DFT results

Calculations on tetragonal ZrSiSe(001) deposited on cubic CsBr(110) with r2SCAN+rVV10 (remark: this method failed a lab check: work of separation) yield a work of separation (WoS) of 0.28 J m⁻².

With r2SCAN+rVV10, we obtain for Nb(110) on top of MnP-structured PtSi(210) (remark: this method failed its lab check) an interfacial cleavage energy of 3.66 J m⁻², a work of adhesion W_ad (at most 2γ_metal) of 3.66 J m⁻² and a Young contact angle θ_Y of 61 degrees.

Calculations on P63/mmc Nb2GaC(0001) on P-4m2 AlInP2(112) [zincblende (110)] with r2SCAN+rVV10 (remark: this method failed a lab check: work of separation) yield a work of separation (WoS) of 3.11 J m⁻².

With r2SCAN+rVV10, we obtain for α-Ga(100) deposited on tetragonal ZnF2(100) (remark: this method failed a lab check: work of separation) a work of separation (WoS) of 0.27 J m⁻².

Calculations on tetragonal TiAl(101) deposited on trigonal BaMg2Bi2(0001) with r2SCAN+rVV10 (remark: this method failed a lab check: work of separation) yield a work of separation (WoS) of 1.37 J m⁻².

Calculations on hexagonal AuSn(10-10) deposited on tetragonal YSi2(001) with r2SCAN+rVV10 yield a work of separation (WoS) of 1.23 J m⁻², a shortest film–substrate distance of 2.63 Å and a contact potential V_c of -0.18 eV.

With r2SCAN+rVV10, we obtain for rhombohedral TlBiS2(01-12) deposited on tetragonal Pb2ZrTiO6(110) [perovskite (100)] a work of separation (WoS) of 1.07 J m⁻², a shortest film–substrate distance of 2.55 Å and an interfacial dipole shift of 0.44 eV.

With r2SCAN+rVV10, we obtain for cubic LaMg(100) deposited on AlB2-type YSi2(10-10) a work of separation (WoS) of 2.35 J m⁻², a shortest film–substrate distance of 3.25 Å and a contact potential V_c of -2.05 eV.

With r2SCAN+rVV10, we obtain for trigonal PtSe2(0001) deposited on rhombohedral Y2C(0001) a work of separation (WoS) of 2.89 J m⁻², a shortest film–substrate distance of 2.92 Å and a contact potential V_c of 0.99 eV.

Calculations on Ti(0001) on top of fluorite-structured SrF2(111) with r2SCAN+rVV10 (remark: this method failed a lab check: a work of adhesion's change between two substrates) yield an interfacial cleavage energy of 0.79 J m⁻², a work of adhesion W_ad (at most 2γ_metal) of 0.79 J m⁻² and a Young contact angle θ_Y of 132 degrees.

With r2SCAN+rVV10, we obtain for W(110) on top of Mo-terminated CuAl2-structured Mo2B(001) an interfacial cleavage energy of 6.05 J m⁻², a work of adhesion W_ad (at most 2γ_metal) of 6.05 J m⁻², a Young contact angle θ_Y of 57 degrees and an equilibrium interfacial distance d_0 of 2.27 Å.

With r2SCAN+rVV10, we obtain for rhombohedral Bi2Te3(0001) deposited on hexagonal MoSe2(0001) a work of separation (WoS) of 0.27 J m⁻², a shortest film–substrate distance of 3.67 Å and an interfacial dipole shift of -0.03 eV.

Calculations on Cr(110) on top of Nb-terminated aluminium diboride-structured NbB2(0001) with r2SCAN+rVV10 (remark: this method failed its lab check) yield an interfacial cleavage energy of 4.59 J m⁻² and a work of adhesion W_ad (at most 2γ_metal) of 4.59 J m⁻².

Calculations on P42/mnm IrO2(110) on R-3m SnSb2Te4(0001) with r2SCAN+rVV10 (remark: this method failed a lab check: work of separation) yield a work of separation (WoS) of 0.91 J m⁻².

With r2SCAN+rVV10, we obtain for cubic NaBr(100) deposited on tetragonal AlInAs2(001) [zincblende (100)] a work of separation (WoS) of 0.48 J m⁻², a shortest film–substrate distance of 3.05 Å and an interfacial dipole shift of -1.01 eV.

With r2SCAN+rVV10, we obtain for trigonal Sc2C(0001) deposited on tetragonal Pt3Ge(101) a work of separation (WoS) of 4.67 J m⁻², a shortest film–substrate distance of 2.62 Å and a contact potential V_c of -0.99 eV.

With r2SCAN+rVV10, we obtain for trigonal SiTe2(0001) deposited on fcc Au(111) a work of separation (WoS) of 1.00 J m⁻², a shortest film–substrate distance of 2.71 Å and a contact potential V_c of -0.17 eV.

Calculations on P63/mmc Ti(0001) on F-43m BN(110) with r2SCAN+rVV10 (remark: this method failed a lab check: work of separation) yield a work of separation (WoS) of 3.85 J m⁻².

Calculations on hexagonal TaB2(0001) deposited on cubic CuBr(110) with r2SCAN+rVV10 (remark: this method failed a lab check: work of separation) yield a work of separation (WoS) of 2.34 J m⁻².

Calculations on L12 HfIr3(110) deposited on bcc W(110) with r2SCAN+rVV10 yield a work of separation (WoS) of 5.87 J m⁻², a shortest film–substrate distance of 2.52 Å and a contact potential V_c of -0.23 eV.

With r2SCAN+rVV10, we obtain for cubic Rb2PtCl6(111) deposited on triclinic Fe3Al2Si3(001) a work of separation (WoS) of 1.18 J m⁻², a shortest film–substrate distance of 2.22 Å and an interfacial dipole shift of 0.76 eV.

Calculations on Fd-3m ZrW2(111) on F-43m InSb(111)A with r2SCAN+rVV10 (remark: this method failed a lab check: work of separation) yield a work of separation (WoS) of 3.05 J m⁻².

Calculations on Ru(0001) on top of Ru-terminated caesium chloride-structured RuSi(111) with r2SCAN+rVV10 yield an interfacial cleavage energy of 4.23 J m⁻², a work of adhesion W_ad (at most 2γ_metal) of 4.23 J m⁻², a Young contact angle θ_Y of 72 degrees and an equilibrium interfacial distance d_0 of 2.06 Å.

With r2SCAN+rVV10, we obtain for cubic RuAl(110) deposited on SiC(110) [F-43m] (remark: this method failed a lab check: work of separation) a work of separation (WoS) of 4.12 J m⁻².

Calculations on Pm-3m NbIr3(111) on R-3c AlF3(0001) with r2SCAN+rVV10 (remark: this method failed a lab check: work of separation) yield a work of separation (WoS) of 1.01 J m⁻².

With r2SCAN+rVV10, we obtain for tetragonal MgSiAs2(101) deposited on tetragonal CdSiAs2(101), coincidence cell 3 an interfacial separation energy per unit area of 1.72 J m⁻², a shortest cross-interface distance d_min of 2.35 Å and a potential step due to the interface dipole of -0.26 eV.

Calculations on trigonal CaSb2O6(11-20) deposited on chalcopyrite CuBS2(103) with r2SCAN+rVV10 yield a work of separation (WoS) of 1.19 J m⁻², a shortest film–substrate distance of 1.40 Å and an interfacial dipole shift of -1.03 eV.

With r2SCAN+rVV10, we obtain for cubic LaH2(110) deposited on cubic Sc2O3(110) (remark: this method failed a lab check: work of separation) a work of separation (WoS) of 1.21 J m⁻².

Calculations on two-layer TiTeSe4 with r2SCAN+rVV10 (remark: this method failed a lab check: work of separation) yield a reversible work of separation per unit interface area of 0.292 J m⁻².

With r2SCAN+rVV10, we obtain for tetragonal Ta3B2(110) deposited on trigonal MgBr2(0001) (remark: this method failed a lab check: work of separation) a work of separation (WoS) of 0.34 J m⁻².

Calculations on NiAl(110) on top of K-terminated cubic perovskite-structured KMgF3(001) with r2SCAN+rVV10 (remark: the interface didn't stay intact; this method failed a lab check: a work of adhesion's change between two substrates) yield an interfacial cleavage energy of 0.34 J m⁻², a work of adhesion W_ad (at most 2γ_metal) of 0.34 J m⁻² and a Young contact angle θ_Y of 146 degrees.

Calculations on cubic Cs2GeF6(111) deposited on 6H SiC(0001)B with r2SCAN+rVV10 yield a work of separation (WoS) of 0.60 J m⁻², a shortest film–substrate distance of 1.82 Å and an interfacial dipole shift of -3.14 eV.